Computed values

With r2SCAN+SOC, we obtain for Ba2As (Fm-3m) a DOS within ~0.2 eV of EF of 0.614 states/eV per atom and a Fermi velocity averaged over the Fermi surface of 4.102 10⁵ m/s.

Calculations on a Sb-for-S substitution (Sb_S) (site 5 of 10) in Ta2NbMo2S10 (P1) (1 in 20) with r2SCAN+rVV10+SOC (remark: doubtful: it includes the strain energy of another functional's geometry) yield an energy of substitution of 2.6 eV.

Calculations on TaNi2Au (Fmmm) with SevenNet-0 (machine-learned potential) yield a GH of 57.04 GPa, an E_Hill of 158.2 GPa, a Poisson's ratio from the Hill-averaged bulk and shear moduli of 0.387, a vL (polycrystal) of 4.602 km s⁻¹, a speed of sound (shear waves, polycrystal) of 1.975 km s⁻¹ and an elastic-constant Debye temperature TD of 275.3 K.

With rVV10, we obtain for a neutral vacancy on the Te sublattice (V_Te) (site 3 of 3) in Hf3S2SeTe3 (Cm) (27-atom cell, from the pure elements) a ΔEf of 2.8 eV.

Calculations on a neutral Mo-on-W antisite (next to 4 Mo and 4 W) in W3Mo (Fm-3m) (32-atom cell) with DFT (r2SCAN) (remark: doubtful) yield a DOS within ~0.4 eV of EF of 0.528 states/eV per atom.

With DFT-PBEsol, we obtain for a neutral N interstitial (N_i) in Ca2IrPt3Si4 (P-4m2) (30-atom cell, from the pure elements) a ΔEf of 0.9 eV.

Calculations on Li5SbO5 (C2/m) with PBEsol+D3 (remark: doubtful: it includes the strain energy of another functional's geometry) yield an E_f of -2.0 eV atom⁻¹.

With hybrid DFT (HSE06), we obtain for the (110) surface of RuPtNiAl3 (P4mm) (6.4 Å film) (remark: doubtful) a work function of 4.9 eV.

Calculations on P substituting for S (2-fold site) in Tl4ZrS4 (C2/m) (1 in 12) with DFT (LDA) (remark: doubtful: it includes the strain energy of another functional's geometry) yield an energy of substitution of 2.2 eV.

Calculations on a 2D slab of FeTaTe3 (P2_1/m) (2 layers) with HSE06+D3(BJ) (remark: doubtful) yield a DOS spin polarization near EF of -32.86 %.

Calculations on an In-for-Sc substitution (In_Sc) in NiAs-type ScTe (P6_3/mmc) (1 in 18) with DFT (r2SCAN) yield an energy of substitution of 2.2 eV.

With rVV10, we obtain for a neutral Zn-on-Te antisite (Zn_Te) in ZnTe (P-3m1) (36-atom cell, Zn-rich) a ΔEf of 1.6 eV.

With DFT (r2SCAN), we obtain for CaPdCuGa(11-20) surface (R3m) (12.8 Å film) a theoretical bandgap of 0.0 eV.

Calculations on a Ga-for-Al substitution (Ga_Al) in CaAl2B2O7 (R32) (1 in 8) with DFT-PBEsol yield a theoretical max. energy gap near EF of 4.668 eV and a theoretical energy separation between the highest filled and lowest empty states of 4.668 eV.

With r2SCAN+SOC, we obtain for a Li-for-Cd substitution (Li_Cd) in chalcopyrite CdGeAs2 (I-42d) (1 in 8) (remark: doubtful: it includes the strain energy of another functional's geometry) an energy of substitution of -0.1 eV.

With DFT (r2SCAN), we obtain for Mg5Au3 (I4/mcm) a volume per atom of 19 Å3/atom.

Calculations on the (010) surface of NiAsS (Pca21) (11.2 Å film) with DFT (r2SCAN) yield a mean NN distance of 2.286 angstrom, a geometric slab thickness excluding atomic radii of 9.903 angstrom and a shortest interatomic distance of 2.245 angstrom.

Calculations on Mn2Ga2Se5 (P-3m1) with MS0 (remark: not the ground state) yield a DOS within ~0.2 eV of EF of 0.066 states/eV per atom and a maximum local spin moment of 4.458 Bohr magnetons.

With DFT (r2SCAN), we obtain for a neutral vacancy on the Cr sublattice (V_Cr) in NaLi2CrO4 (I-42m) (32-atom cell, from the pure elements) a ΔEf of 11.9 eV.

With DFT (r2SCAN), we obtain for In4Fe3RuGa4 (Imm2) a net magnetic moment μ of 0.5 μB per atom.

Calculations on a Pb-for-Al substitution (Pb_Al) (site 2 of 4) in TiWPt2Al4 (Pmm2) (1 in 16) with OFR2 (remark: doubtful: it includes the strain energy of another functional's geometry) yield an energy of substitution of 2.5 eV.

With SCAN+rVV10, we obtain for AlBP2 (Pmn2_1) (remark: doubtful: it includes the strain energy of another functional's geometry) an E_f of -0.4 eV atom⁻¹.

Calculations on a (010) film of CaInBr3 (about 14 Å thick, with Tl for the outermost In) with TASK yield an IP of 5.4 eV.

Calculations on the neutral Sb self-interstitial (Sb_i) in In3Al3P4Sb2 (P1) (48-atom cell, from the pure elements) with DFT-PBEsol (remark: doubtful) yield a ΔEf of 2.4 eV.

With MACE-MPA-0 (machine-learned potential), we obtain for a neutral Cd vacancy (site 3 of 3) in CsLiCd3O4 (Cm) (27-atom cell, from the pure elements) a ΔEf of 3.1 eV.

Calculations on a Pd-for-Rh substitution (Pd_Rh) in Mg5RhAg (P4/mmm) (1 in 4) with DFT (r2SCAN) yield a DOS within ~0.4 eV of EF of 0.394 states/eV per atom.

With optB88-vdW, we obtain for a sheet of NbSn3S8 (C2/m) (1 layer) (remark: doubtful) a work function of 6.2 eV.

Calculations on ordered VTa0.5Nb0.5O4 (Immm) with DFT (r2SCAN) (remark: doubtful: the run may have ended in a false, metastable or unconverged electronic or spin state) yield a DOS within ~0.4 eV of EF of 0.360 states/eV per atom and a DOS spin polarization near EF of 95.23 %.

With hybrid DFT (HSE06), we obtain for the (010) surface of Ga5P4Sb (Cm) (3.9 Å film) an IP of 5.8 eV.

Calculations on Mg2PdBi(110) surface (P4/mmm) (9.3 Å film) with PET-OMat-S (machine-learned potential) yield a γ_surf of 0.6 J/m2.

Calculations on a neutral Ge vacancy (site 4 of 9) in Sn3Ge9Si2 (P1) (28-atom cell, from the pure elements) with rev-vdW-DF2 (remark: doubtful: it includes the strain energy of another functional's geometry) yield a ΔEf of 1.4 eV.

With DFT-PBEsol, we obtain for a (110)-oriented film of Ta4VMo (about 9 Å thick, with Cr for the outermost V) a mean NN distance of 2.612 angstrom, a vertical height h between the lowest and highest atoms of 6.675 angstrom and a minimum distance d_min from a substitution site to any atom in the rest of the slab of 2.492 angstrom.